Computed values

formula & symmetry & system & method & result \\
\hline
Cs$_{2}$SeS$_{2}$ & Cmc2$_{1}$ & neutral selenium vacancy, 40-atom simulation cell & HSE06 & calculated widest band gap in the vicinity of the Fermi level 1.932 eV; calculated energy gap between occupied and unoccupied states 1.932 eV \\
BiPt$_{2}$Se$_{3}$ & R$\bar{3}$m & lead on the bismuth site, 1/4 substitution & HSE06+D3(BJ) & DOS within ~0.4 eV of E$_{F}$ 0.330 states/eV per atom \\